Computed values

binary-encounter-Bethe (BEB) theory on G0W0 levels//ωB97X-D3(BJ) run on gaseous Ga(NHMe), name: (methylamido)gallium (remark: not checked against measurements) finished: electron energy at the peak of the ionisation cross section = 72 eV
r2SCAN on HSE06 geometries run on α-Al2O3 (space group R-3c, #167), interstitial Ta atom, charge -1, spin 1, about C1 symmetry, nucleus: O with 4 Al at 1.82 to 2.14 Å, 3.23 Å from the atom with the most spin (remark: this charge is never the stable one; the ground state is unsure; in a test radical the isotropic part was over 25% off the all-electron value) finished: Fermi contact hyperfine coupling a_iso of ¹⁷O = -24.3 MHz, ¹⁷O dipolar hyperfine coupling T (A∥ = a_iso + 2T) = -2.52 MHz
DFT-PBEsol run on a (111) superlattice of perovskite BaTiO3 and BaSnO3, 3 and 1 cation planes in turn, stress-free, space group C2, pseudocubic axes a ≤ b ≤ c, single domain at 0 K and fixed strain (remark: the same calculation in r2SCAN+rVV10 missed its lab check; a very soft mode makes the permittivity uncertain normal to the layers; functionals disagree on whether it's polar; the cell is polar, so this may be a frozen ferroelectric's response) finished: ⟨εs⟩ = 313, total (electronic + ionic) out-of-plane dielectric constant = 123, static dielectric tensor component εaa = 720, b-axis static k value = 111, total (ionic + electronic) dielectric constant in the c direction = 111
DFT-r2SCAN run on wurtzite GaN (space group P63mc), P on N's site next to interstitial F, net spin 0 μB at charge +3 and 1 μB at charge +2, in a metastable form at charge +2 (remark: it has rearranged away from the named sites; one charge is never the lowest (negative U); such barriers missed their lab check, and real ones can be far lower) finished: classical hole-capture energy barrier from the crossing of the configuration-coordinate curves, initial charge +2 = 0.14 eV
rev-vdW-DF2 run on breakup of adsorbed Al(CH3CH(CH2)CH3)F into surface-bound AlF and CH3CH(CH2)CH3 fragments on the Al/Ru-terminated (110) face of RuAl finished: stretched Al-C bond length in the TS geometry (bond breaking) = 2.40 Å, abs(ν_imag) at the TS, rigid slab = 80 cm⁻¹, q_Bader(ads) at the TS = 0.64 e, ZPE correction to the forward barrier = -0.02 eV
r2SCAN molecular dynamics run on rearranged form of bare β-Si3N4(0001), one impact of a neutral 25 eV Ne atom, incident along the normal, on a line that passes 1.78 Å from N 0.8 Å below the top and 0.46 Å from Si 1.9 Å below the top, slab at 0 K, depths below the host's highest atom, negative above it (remark: one trajectory, not a mean) finished: potential energy change ΔV at 0.8 fs along the trajectory = -0.01 eV, potential energy change ΔV at 5 fs along the trajectory = 0.20 eV, potential energy change ΔV at 9.3 fs along the trajectory = 1.42 eV, potential energy change ΔV at 13.6 fs along the trajectory = 5.41 eV, potential energy change ΔV at 18.3 fs along the trajectory = 15.20 eV, potential energy change ΔV at 20.5 fs along the trajectory = 14.14 eV
DFT-r2SCAN run on Si (space group Fd-3m), Zn on Si's site at the Lomer edge dislocation, Burgers vector 1/2⟨110⟩, line along ⟨110⟩, glide plane (001), core structure: 5/7 ring, one defect per 15.4 Å of line (remark: not checked against measurements; the crystal between the cell's cores is strongly sheared) finished: charge transition level ε(-1/-2) at the dislocation core, relative to the bulk VBM = 0.31 eV, Fermi level above the bulk VBM at which the defect in the bulk changes between charge states +1 and 0 = 0.01 eV, Fermi level above the bulk VBM at which the defect in the bulk changes between charge states 0 and -1 = 0.16 eV, Fermi level above the bulk VBM at which the defect in the bulk changes between charge states -1 and -2 = 0.45 eV
rev-vdW-DF2 run on surface reaction CH3CH(CH3)NCHCHNC(CH3)CH3_ads → CH3C(CH3)NCHCH_ads + CH3CH(CH3)N_ads on Ni2Al3(10-11), Al termination finished: stretched C-N bond length in the TS geometry (bond breaking) = 2.16 Å, abs(ν_imag) at the TS, rigid slab = 372 cm⁻¹, q_Bader(ads) at the TS = -2.93 e, ZPE correction to the forward barrier = -0.09 eV